Calculated properties

r2SCAN ΔSCF run on monoclinic InGaZnO4 (P2/m), tungsten–nitrogen complex (W_In–N_O), Ga and Zn ordered in rows, charge +2, on the In site with 6 O at 2.17 to 2.23 Å and the O site with 1 Ga at 1.94 Å and 3 In at 2.21 to 2.23 Å, atom: W with 1 N at 1.80 Å and 5 O at 1.95 to 2.35 Å, part of the defect (remark: such values missed their lab check, which had only other elements) finished: initial-state component of the W 4f XPS chemical shift, referenced to tungsten substituting for gallium in the +3 charge state = -1.06 eV